First-principles data

formula & symmetry & case & theory & result \\
\hline
VPt intermetallic & Pm-3m & with the lattice vectors of TiPt & r2SCAN+rVV10 & net magnetization 1.40 Bohr magnetons per atom \\
WOs2Ni intermetallic & P4/mmm & - & HSE06 hybrid DFT & computed bandgap 0.00 eV \\
Hg4Cd3S3Se4 & R3m & - & r2SCAN meta-GGA & density 8.234 g/cm³; average nearest-neighbor distance ⟨dNN⟩ 2.797 Å; unit cell dimension a 3.971 Å; unit cell dimension c 68.74 Å; ⟨dNN⟩ (Hg site, 6-fold coordination) 2.846 Å \\
MgK2Cl2I2 & I4/mmm & at 0.5 GPa & optB88-vdW & V/N 30.7 Å3/atom \\